Simulation summary

Within DFT (PBEsol), germanium at the nitrogen position (site 2 of 2) in wurtzite-derived zinc silicon nitride (1/16 substitution) is found to have a substitution energy of 6.28 eV.

Pb substituting for Al (next to 6 Al, 2 Cu and 6 Ru) in Ru5CuAl6 (space group C2/m) (1 in 12) was studied in r2SCAN+SOC, where its substitution energy equals 3.20 eV.

Within r2SCAN meta-GGA, cadmium at the zinc position (site 1 of 2) in monoclinic zinc diarsenide (1/16 substitution) is found to have a substitution energy of 0.53 eV.

Within r2SCAN meta-GGA, cadmium at the zinc position in BeZn3S4 (space group No. 215) (1/12 substitution) is found to have a substitution energy of 0.58 eV.

Within DFT-LDA, Zn substituting for Mg (site 2 of 3) in Mg3Cd3Se2Te4 (space group P3m1) (1 in 9) (remark: doubtful: it includes the strain energy of another functional's geometry) is found to have a substitution energy of 1.00 eV.

Within r2SCAN meta-GGA, tungsten at the scandium position in Heusler ScCu2Ga (1/8 substitution) is found to have a substitution energy of 2.76 eV.

Bromine at the arsenic position in CdAs2 (cadmium diarsenide) (space group No. 98) (1/16 substitution) was studied in DFT (PBEsol), where its substitution energy equals 0.59 eV.

Within vdW-DF2, tantalum at the niobium position in Sr3Nb4O12 (space group No. 204) (1/8 substitution) is found to have a substitution energy of -0.41 eV.

Within SevenNet-l3i5 (machine-learned potential), nickel at the antimony position in tellurantimony (antimony telluride) (1/14 substitution) (remark: doubtful: it includes the strain energy of another functional's geometry) is found to have a substitution energy of 0.50 eV.

Tin at the indium position in Li2AgInCl6 (space group No. 146) (1/4 substitution) was studied in r2SCAN+rVV10 (remark: doubtful: it includes the strain energy of another functional's geometry), where its substitution energy equals 1.53 eV.

Barium at the strontium position in SrNi2Si2N (space group No. 139) (1/5 substitution) was studied in DFT (PBEsol), where its substitution energy equals 0.42 eV.

Titanium at the hafnium position in Heusler HfNi2Al (space group No. 225) (1/8 substitution) was studied in HSE06 hybrid DFT, where its substitution energy equals 0.05 eV.

Within LAK, antimony at the cadmium position in CdB2GeO6 (space group No. 148) (1/4 substitution) (remark: doubtful: it includes the strain energy of another functional's geometry) is found to have a substitution energy of 4.19 eV.

Co substituting for Fe (next to 8 Fe) in Fe6Si (space group R-3m) (1 in 24) was studied in DFT (PBEsol), where its substitution energy equals 0.12 eV.

Within r2SCAN+SOC, copper at the tin position in L12 Pt3Sn (1/8 substitution) is found to have a substitution energy of 0.97 eV.

Within r2SCAN meta-GGA, boron at the carbon position in AcCN2F (space group No. 11) (1/6 substitution) is found to have a substitution energy of 1.10 eV.

Within PET-MAD-S 1.6 (machine-learned potential), gold at the silver position in Ca2Ni3AgSb4 (space group No. 115) (1/4 substitution) is found to have a substitution energy of -0.21 eV.

Silicon at the germanium position in Y2Rh3Ge (space group No. 166) (1/4 substitution) was studied in HSE06 hybrid DFT, where its substitution energy equals -0.46 eV.

Copper at the iridium position in MgIrGe (space group No. 129) (1/8 substitution) was studied in DFT (PBEsol), where its substitution energy equals 1.14 eV.

Aluminum at the mercury position in ordered Cd0.25Hg0.25Zn0.5Te (space group No. 8) (1/4 substitution) was studied in DFT (PBEsol) (remark: doubtful), where its substitution energy equals 0.29 eV.

Within HSE06 hybrid DFT, sulfur at the bromine position (next to 1 Ca and 2 Pb) in a sheet of Ca2PbBr6 (1/18 substitution) is found to have a substitution energy of 2.57 eV.

Within HSE06 hybrid DFT, As substituting for Sn in Cu2Sn (space group P4/nmm) (1 in 8) (remark: doubtful: it includes the strain energy of another functional's geometry) is found to have a substitution energy of 0.11 eV.

Within MS2, Bi substituting for Si (site 2 of 2) in PdSi3P4 (space group I-42m) (1 in 12) (remark: doubtful: it includes the strain energy of another functional's geometry) is found to have a substitution energy of 2.10 eV.

Within DFT (PBEsol), Ta substituting for Ti in CaTiGeO5 (space group C2/c) (1 in 4) is found to have a substitution energy of 1.22 eV.

C substituting for P (site 6 of 7) in Ga4Al4P7As (space group Cm) (1 in 21) was studied in DFT-LDA (remark: doubtful: it includes the strain energy of another functional's geometry), where its substitution energy equals 2.49 eV.

Ta substituting for W (site 5 of 5) in W5MoN6 (space group P3m1) (1 in 20) was studied in HSE06 hybrid DFT, where its substitution energy equals -1.36 eV.

Within HSE06 hybrid DFT, thallium at the aluminum position (next to 6 Al and 6 Mn) in MnAl2 (space group No. 63) (1/24 substitution) (remark: not the ground state; doubtful) is found to have a substitution energy of 1.28 eV.

Within PET-OMat-S (machine-learned potential), cobalt at the nickel position in LaZr2NiN4 (space group No. 63) (1/4 substitution) is found to have a substitution energy of -0.01 eV.

Gallium at the aluminum position in Heusler NbCo2Al (1/8 substitution) was studied in optPBE-vdW (remark: doubtful: it includes the strain energy of another functional's geometry), where its substitution energy equals 0.48 eV.

Within DFT (PBEsol), molybdenum at the tantalum position in ScGe2TaO8 (space group No. 82) (1/4 substitution) is found to have a substitution energy of 4.24 eV.

Within PET-OMAD-S (machine-learned potential), tellurium at the selenium position (next to 4 Sr and 2 Y) in Sr4YSe5 (space group No. 87) (1/15 substitution) is found to have a substitution energy of 0.84 eV.

Arsenic at the germanium position (4-fold site) in Ca2Cu4PtGe3 (space group No. 21) (1/9 substitution) was studied in PET-OMat-S (machine-learned potential), where its substitution energy equals -0.17 eV.